r2SCAN gives the 197Au Mössbauer parameters of BaAu4Bi [F-43m, no. 216] a quadrupole splitting (Au) of -2.29 mm/s, a field gradient Vzz (Au) of -21.6 ×10²¹ V/m² and a field gradient's asymmetry (Au) of 0.00. r2SCAN gives potassium lutetium double phosphate [P21/m, no. 11] (at a temperature of 300 K) a lattice thermal conductivity of 1.2 W/(m K), an isotopically pure lattice thermal conductivity of 1.2 W/(m K), a lattice thermal conductivity in 100 nm grains of 1.0 W/(m K), a lattice thermal diffusivity of 0.58 mm²/s and a heat capacity weighted anharmonic linewidth percent of frequency of 3.3. r2SCAN+rVV10 gives LaAuSb2 [P4/nmm, no. 129] a field gradient Vzz (Au) of -3.48 ×10²¹ V/m², a field gradient's asymmetry (Au) of 0.00, a quadrupole coupling size (Au) of 46.0 MHz and a highest NQR line (Au) of 23.0 MHz. r2SCAN gives amorphous Fe56B20Zr15P9 (remark: a learned potential made the glass; the density missed its lab check) a mean coordination by solid-angle shells of 11.495 and a mean bond length by solid-angle shells of 2.549 Å. HSE06 predicts that HoRh3C [Pm-3m, no. 221] has a undoped Seebeck coefficient (300 K) of -5 μV/K. r2SCAN predicts that Mg2Ir5BeB2 [P4/mbm] has a width of hyperbolic range of 0.00 eV. r2SCAN with HSE06 band edges gives the point defect Nb_Ti in Zn2Ti3O8 [P4332, no. 212] (under the most favorable growth conditions for the defect) (remark: further charges may be stable) a formation energy with Fermi level at valence band top (charge +1) of -3.43 eV and a formation energy with Fermi level at valence band top (charge 0) of 0.75 eV. r2SCAN with HSE06 band edges gives Si on V's site in K3VO3S [P21/m] (in the growth that favours it most) a formation energy with Fermi level at valence band top (charge 0) of 2.02 eV. r2SCAN+rVV10 gives La3GaN [Cmcm, no. 63] a plasma frequency of 1.92 eV, a rms Fermi velocity of 2.45 ×10⁵ m/s, a resistivity times mean free path of 35.4 ×10⁻¹⁶ Ω m², a lowest plasma frequency of 1.52 eV, a highest plasma frequency of 2.21 eV and a resistivity times mean free path along best axis of 29.9 ×10⁻¹⁶ Ω m². HSE06+SOC gives positive charge carriers (holes) in Sn2Sb2Te4S [P-3m1, no. 164] a Seebeck coefficient at 900 K (doping 1e+18 per cm³) of 48 μV/K and a Seebeck coefficient at 900 K (doping 1e+21 per cm³) of 94 μV/K. r2SCAN with HSE06 band edges gives the point defect Ga_Nb in gallium orthoniobate [C2/m, no. 12] (under the most favorable growth conditions for the defect) a formation energy with Fermi level at valence band top (charge +2) of 1.14 eV, a formation energy with Fermi level at valence band top (charge +1) of 2.01 eV, a formation energy with Fermi level at valence band top (charge -1) of 5.39 eV and a formation energy with Fermi level at valence band top (charge -2) of 7.72 eV. G0W0@r2SCAN predicts that tetragonal scheelite bismuth vanadium tetraoxide (r²SCAN-relaxed geometry) has a calculated least direct gap of 3.38 eV. r2SCAN+rVV10 gives ZnGeAs2(100) (I-42d) on top of ZnSnP2(100) (I-42d), coincidence cell 2 an interface dipole of 0.33 eV. r2SCAN predicts that Co3Ru [P-6m2, no. 187] has a vibrational free energy (298 K) of -9 meV/atom. r2SCAN predicts that the 193Ir Mössbauer parameters of La6CoIrAu2 [P21/c, no. 14] has a quadrupole splitting (Ir) of -1.92 mm/s, a field gradient Vzz (Ir) of -11.6 ×10²¹ V/m² and a field gradient's asymmetry (Ir) of 0.66. r2SCAN+rVV10 gives the 193Ir Mössbauer spectrum of Ba2IrPtN [P4/mmm] a quadrupole splitting (Ir) of -10.50 mm/s, a field gradient Vzz (Ir) of -68.1 ×10²¹ V/m² and a field gradient's asymmetry (Ir) of 0.00.